Relaxed structures from a DFT study of Ge on Y's site next to interstitial O in Y2O3 (Ia-3); on the Y site with 6 O at a mean 2.28 Å

They can include metastable forms, forms that only their symmetry keeps from distorting, and reference structures, such as a clean host or a free molecule. Many lattices were held, and may come from another functional. Learned potentials proposed many of the starting structures, and made any amorphous part.

A supercell with the defect (1 Ge, 97 O and 63 Y atoms, charge +2, net moment 1 μB), relaxed in HSE06:
161
Lattice="0 -10.6089 -10.6089 -10.6089 10.6089 0 10.6089 0 -10.6089" pbc="T T T"
O 6.794 -6.654 -20.169
O 9.579 -9.116 -19.834
O 1.445 -1.021 -19.537
Y 7.607 -5.296 -18.562
Y -2.29 -0.006 -18.56
Ge 2.762 -0.324 -18.53
Y 5.301 -2.627 -18.233
Y 0.024 2.655 -18.249
O 9.243 -6.369 -17.445
O 3.914 -4.171 -17.411
O 1.669 0.764 -17.442
O 6.36 -6.777 -17.294
O 1.025 -3.831 -17.284
O -1.049 -1.514 -17.292
O 3.598 -1.178 -17.144
O 6.774 -3.894 -16.984
O -1.38 1.369 -16.969
Y 7.976 -7.617 -15.926
Y 5.31 -5.293 -15.918
Y 2.597 -3.015 -15.905
Y -2.661 -2.326 -15.917
Y 0.03 -0.071 -15.915
Y 2.627 2.303 -15.853
Y 0.001 5.299 -15.914
Y 5.34 -0.029 -15.838
O 3.828 -6.671 -14.884
O -1.495 -3.94 -14.865
O 9.128 -3.926 -14.878
O -3.794 1.381 -14.887
O 1.507 -1.404 -14.843
O 4.248 -3.776 -14.556
O 1.032 1.474 -14.565
O -4.252 -1.494 -14.542
O 6.34 -1.491 -14.529
O -1.042 3.812 -14.546
O 3.936 -9.563 -14.412
O 6.694 -6.343 -14.443
O 1.381 -4.261 -14.448
O -1.358 -1.056 -14.444
O 3.919 1.025 -14.424
Y 5.31 -7.951 -13.612
Y -0.006 -2.669 -13.599
Y -2.323 -5.318 -13.269
Y 3.008 -5.292 -13.282
Y -2.974 0 -13.299
Y -2.302 5.304 -13.268
Y 2.3 -0.016 -13.234
Y 7.621 -0.005 -13.236
Y -0.01 -7.952 -12.921
Y -5.293 -2.679 -12.944
Y 5.297 -2.648 -12.899
Y -0.003 2.649 -12.919
O 1.367 -6.323 -12.117
O -3.934 -4.276 -12.1
O 6.689 -4.249 -12.108
O -6.649 -1.077 -12.068
O 3.926 -1.035 -12.088
O -1.378 1.043 -12.105
O 1.378 4.256 -12.098
O 4.251 -6.775 -12.01
O -1.06 -3.818 -11.998
O 1.038 -1.497 -11.98
O -4.258 1.456 -11.991
O 6.363 1.496 -11.986
O 4.257 3.819 -11.983
O -1.041 6.794 -11.989
O -1.495 -6.687 -11.66
O 3.812 -3.916 -11.665
O -3.774 -1.409 -11.691
O 1.485 1.381 -11.66
O -1.485 3.92 -11.663
O 1.488 -9.209 -11.63
O 6.801 -1.375 -11.648
Y -0.009 -10.566 -10.609
Y 2.579 -7.518 -10.645
Y -0.029 -5.279 -10.611
Y 5.302 -5.283 -10.633
Y -2.64 -3.006 -10.619
Y -7.95 -2.308 -10.621
Y 2.649 -2.302 -10.597
Y -5.18 -0.084 -10.647
Y -0.003 -0.004 -10.602
Y 5.306 0.005 -10.593
Y -2.631 2.298 -10.623
Y 7.95 2.321 -10.597
Y 2.648 2.996 -10.601
Y 0.002 5.299 -10.617
Y 5.293 5.302 -10.61
Y -2.647 7.614 -10.615
O -6.629 1.46 -9.894
O 1.481 -3.918 -9.56
O -1.504 -1.377 -9.557
O 3.82 1.386 -9.559
O -3.811 3.931 -9.586
O 1.482 6.714 -9.555
O -1.439 9.229 -9.559
O 1.001 -6.749 -9.236
O -4.329 -3.724 -9.247
O 4.26 -1.486 -9.223
O -1.049 1.487 -9.223
O 1.046 3.826 -9.224
O -6.698 4.272 -9.15
O -4.255 6.798 -9.235
O -1.405 -4.245 -9.122
O -6.549 -1.238 -9.094
O 1.374 -1.043 -9.111
O -3.92 1.035 -9.121
O 6.7 1.058 -9.107
O 3.923 4.27 -9.106
O -1.386 6.34 -9.119
O -7.401 1.379 -8.68
Y -5.263 2.712 -8.386
Y -0.005 -2.646 -8.298
Y 5.303 2.657 -8.295
Y -0.037 7.905 -8.278
Y 2.297 -5.298 -7.96
Y 2.999 0.001 -7.951
Y -3 5.311 -7.963
Y 2.302 5.303 -7.956
Y -2.302 0.006 -7.942
Y 0.004 2.648 -7.605
Y -5.308 7.955 -7.61
O -3.972 -1.038 -6.772
O 1.382 1.042 -6.78
O -1.393 4.25 -6.794
O -6.694 6.34 -6.795
O -3.916 9.56 -6.799
O 1.042 -3.831 -6.682
O -1.056 -1.49 -6.674
O 4.264 1.492 -6.68
O -4.272 3.799 -6.715
O -6.086 1.776 -6.5
O -9.128 3.853 -6.36
O 3.815 -1.383 -6.344
O -1.486 1.374 -6.336
O 1.493 3.924 -6.348
O -3.825 6.667 -6.349
Y -2.638 -2.311 -5.299
Y 0.011 0 -5.288
Y 5.306 -0.003 -5.311
Y 2.657 2.305 -5.302
Y -2.659 2.988 -5.316
Y -5.322 5.291 -5.315
Y -0.016 5.28 -5.301
Y -7.959 7.609 -5.301
O -3.837 1.353 -4.267
O 1.502 -1.38 -4.219
O -6.819 3.901 -4.248
O 1.057 1.484 -3.904
O -1.063 3.793 -3.929
O -6.352 6.773 -3.928
O -1.38 -1.052 -3.799
O -3.941 4.238 -3.829
O -9.233 6.342 -3.815
Y 0.007 -2.654 -2.986
Y -5.309 2.651 -2.984
Y 2.33 0.014 -2.634
Y -7.619 5.302 -2.645
O -1.367 1.034 -1.465
O -9.546 9.125 -1.312
O -6.806 6.698 -1.03
